Calculated properties

r²SCAN+rVV10 shifted to the HSE06 gap predicts that C2H5LiO2 [Pbca] has a refractive index n along [100] at λ = 589 nm of 1.56, a b-axis refractive index at 589 nm of 1.56 and a refractive index at 589 nm for light polarized along c of 1.58.
r²SCAN+rVV10 shifted to the HSE06 gap predicts that orthorhombic PtTl₂Br₂Cl₂ [Pmm2, no. 25] has a refractive index n along [100] at λ = 589 nm of 2.04, a b-axis refractive index at 589 nm of 2.17 and a refractive index at 589 nm for light polarized along c of 2.17.
r²SCAN+rVV10 shifted to the HSE06 gap predicts that monoclinic AgIn₅S₈ (silver indium sulfide) [C2, no. 5] has a refractive index at 589 nm at 19° to the c axis of 2.55, a refractive index for 589 nm light polarised at an angle of 18° to the a-axis of 2.59 and a b-axis refractive index at 589 nm of 2.60.
r²SCAN shifted to the HSE06 gap gives monoclinic PuTiO₅ (plutonium titanium oxide) [C2/m, no. 12] a refractive index for 589 nm light polarised at an angle of 16° to the a-axis of 2.37, a refractive index at 589 nm at 56° to the c axis of 2.52 and a b-axis refractive index at 589 nm of 3.07.
r²SCAN shifted to the HSE06 gap gives trigonal FeSrIO₆ [P312, no. 149] an ordinary-ray index of refraction at a wavelength of 589 nm of 1.92 and a refractive index at 589 nm for light polarized along c of 1.80.
r²SCAN+rVV10 shifted to the HSE06 gap predicts that monoclinic C₄H₈N₆O₂ [P2₁/c, no. 14] has a refractive index for 589 nm light polarised at an angle of 26° to the a-axis of 1.53, a b-axis refractive index at 589 nm of 1.86 and a refractive index at 589 nm at 39° to the c axis of 1.90.
r²SCAN+U shifted to the HSE06 gap gives monoclinic K₂Co₂PdO₆ (potassium cobalt palladium oxide) [C2/m, no. 12] a n(589 nm, E ⊥ ab) of 2.09, a b-axis refractive index at 589 nm of 2.48 and a refractive index n along [100] at λ = 589 nm of 2.48.
r²SCAN+rVV10 shifted to the HSE06 gap predicts that tetragonal Ba₈As₄OF₂ [I4/mmm, no. 139] has an ordinary-ray index of refraction at a wavelength of 589 nm of 2.96 and a refractive index at 589 nm for light polarized along c of 2.97.
r²SCAN+U shifted to the HSE06 gap gives triclinic LiMnP₂O₈ [P1̄, no. 2] a refractive index at 589 nm at 36° to the c axis of 2.05, a 589 nm refractive index along an indicatrix axis inclined at 21° to b of 2.14 and a refractive index for 589 nm light polarised at an angle of 45° to the a-axis of 3.30.
r²SCAN+rVV10 shifted to the HSE06 gap predicts that trigonal CeMo₂O₈ (cerium(IV) molybdate) [P3̄m1, no. 164] has an ordinary-ray index of refraction at a wavelength of 589 nm of 2.24 and a refractive index at 589 nm for light polarized along c of 2.19.
r²SCAN+rVV10 shifted to the HSE06 gap gives rhombohedral Rb₂Na₂HgAs₂ (rubidium sodium mercury arsenide) [R3̄m, no. 166] an ordinary-ray index of refraction at a wavelength of 589 nm of 2.55 and a refractive index at 589 nm for light polarized along c of 3.61.
r²SCAN+rVV10 shifted to the HSE06 gap predicts that monoclinic HgAsS₂ [C2, no. 5] has a refractive index at 589 nm at 58° to the c axis of 2.86, a b-axis refractive index at 589 nm of 2.90 and a refractive index for 589 nm light polarised at an angle of 28° to the a-axis of 3.33.
r²SCAN+rVV10 shifted to the HSE06 gap gives monoclinic C₈H₆Cu₂I₂N₂ [P2₁/c, no. 14] a refractive index for 589 nm light polarised at an angle of 14° to the a-axis of 2.22, a refractive index at 589 nm at 28° to the c axis of 2.59 and a b-axis refractive index at 589 nm of 3.00.
r²SCAN shifted to the HSE06 gap predicts that rhombohedral Hg₂CaTeO₆ [R3̄, no. 148] has an ordinary-ray index of refraction at a wavelength of 589 nm of 2.23 and a refractive index at 589 nm for light polarized along c of 2.08.
r²SCAN+rVV10 shifted to the HSE06 gap predicts that orthorhombic C₂H₁₂F₆N₂Si (methylammonium hexafluorosilicate) [Pnnm, no. 58] has a refractive index n along [100] at λ = 589 nm of 1.40, a b-axis refractive index at 589 nm of 1.41 and a refractive index at 589 nm for light polarized along c of 1.40.
r²SCAN+U shifted to the HSE06 gap gives monoclinic Ca₂MnPaO₆ (calcium manganese protactinium oxide) [P2₁/c, no. 14] a refractive index at 589 nm at 54° to the c axis of 1.99, a b-axis refractive index at 589 nm of 2.08 and a refractive index for 589 nm light polarised at an angle of 24° to the a-axis of 2.10.
r²SCAN+rVV10 shifted to the HSE06 gap predicts that orthorhombic ordered TlOBr₀.₅Cl₀.₅ [Pmm2, no. 25] has a refractive index n along [100] at λ = 589 nm of 2.51, a b-axis refractive index at 589 nm of 2.43 and a refractive index at 589 nm for light polarized along c of 2.48.
r²SCAN shifted to the HSE06 gap gives triclinic LaTiO₂N (lanthanum titanium oxynitride) [P1, no. 1] a refractive index (589 nm, nearly ⊥ ab plane) of 2.86, a refractive index for 589 nm light polarised at an angle of 25° to the a-axis of 3.13 and a 589 nm refractive index along an indicatrix axis inclined at 26° to b of 3.24.
r²SCAN+rVV10 shifted to the HSE06 gap gives tetragonal P₄O₆S₄ [I4̄c2, no. 120] an ordinary-ray index of refraction at a wavelength of 589 nm of 1.84 and a refractive index at 589 nm for light polarized along c of 1.85.
r²SCAN+U shifted to the HSE06 gap gives TlNiTcF6 [Imma] a refractive index n along [100] at λ = 589 nm of 1.83, a b-axis refractive index at 589 nm of 1.71 and a refractive index at 589 nm for light polarized along c of 1.70.
r²SCAN+U shifted to the HSE06 gap gives triclinic BiNiO₃ (bismuth nickelate) [P1̄, no. 2] a refractive index for 589 nm light polarised at an angle of 17° to the a-axis of 2.97, a refractive index at 589 nm at 13° to the c axis of 3.26 and a 589 nm refractive index along an indicatrix axis inclined at 17° to b of 3.43.
r²SCAN shifted to the HSE06 gap gives Sr2Cu3O4Br2 [I4/mmm] an ordinary-ray index of refraction at a wavelength of 589 nm of 2.22 and a refractive index at 589 nm for light polarized along c of 1.78.
r²SCAN+rVV10 shifted to the HSE06 gap predicts that Ti3TeS8 [R-3m] has an ordinary-ray index of refraction at a wavelength of 589 nm of 3.01 and a refractive index at 589 nm for light polarized along c of 3.15.
r²SCAN shifted to the HSE06 gap predicts that monoclinic BaLuF₅ (barium lutetium fluoride) [C2/c, no. 15] has a refractive index for 589 nm light polarised at an angle of 36° to the a-axis of 1.55, a refractive index at 589 nm at 39° to the c axis of 1.56 and a b-axis refractive index at 589 nm of 1.57.
r²SCAN+rVV10 shifted to the HSE06 gap gives monoclinic Ba₂CeAg₂Se₅ (barium cerium silver selenide) [C2/m, no. 12] a refractive index for 589 nm light polarised at an angle of 4° to the a-axis of 3.05, a b-axis refractive index at 589 nm of 3.17 and a refractive index (589 nm, nearly ⊥ ab plane) of 3.60.
As measured, KOH (P21/m) has a refractive index of 1.492 (at 589 nm, middle principal value). r²SCAN shifted to the HSE06 gap predicts that monoclinic KOH (potassium hydroxide) [P2₁/c, no. 14] has a refractive index at 589 nm at 4° to the c axis of 1.53, a b-axis refractive index at 589 nm of 1.55 and a refractive index at 589 nm nearly parallel to a* of 1.56.
r²SCAN shifted to the HSE06 gap gives orthorhombic LaCuHf₂N₄ (lanthanum copper hafnium nitride) [Cmcm, no. 63] a refractive index n along [100] at λ = 589 nm of 3.37, a b-axis refractive index at 589 nm of 3.01 and a refractive index at 589 nm for light polarized along c of 3.28.
r²SCAN shifted to the HSE06 gap + spin-orbit coupling gives Rb3TlTe4 [Immm] a refractive index n along [100] at λ = 589 nm of 1.93, a b-axis refractive index at 589 nm of 3.93 and a refractive index at 589 nm for light polarized along c of 2.24.
r²SCAN+rVV10 shifted to the HSE06 gap predicts that triclinic C₁₈H₁₁IN₂O [P1̄, no. 2] has a refractive index for 589 nm light polarised at an angle of 18° to the a-axis of 1.64, a 589 nm refractive index along an indicatrix axis inclined at 27° to b of 2.19 and a refractive index at 589 nm at 31° to the c axis of 2.71.
r²SCAN shifted to the HSE06 gap gives monoclinic Pb₂LiB₅O₁₀ [P2₁/m, no. 11] a refractive index at 589 nm at 53° to the c axis of 1.85, a refractive index for 589 nm light polarised at an angle of 35° to the a-axis of 1.85 and a b-axis refractive index at 589 nm of 1.87.
r²SCAN+rVV10 shifted to the HSE06 gap predicts that triclinic C₇H₁₁NO₄S [P1̄, no. 2] has a 589 nm refractive index along an indicatrix axis inclined at 36° to b of 1.57, a refractive index for 589 nm light polarised at an angle of 41° to the a-axis of 1.80 and a refractive index at 589 nm at 36° to the c axis of 1.84.
r²SCAN+U shifted to the HSE06 gap gives orthorhombic Mg₁₄MnCrO₁₆ (magnesium manganese chromium oxide) [Pmmm, no. 47] a refractive index n along [100] at λ = 589 nm of 1.86, a b-axis refractive index at 589 nm of 1.74 and a refractive index at 589 nm for light polarized along c of 1.74.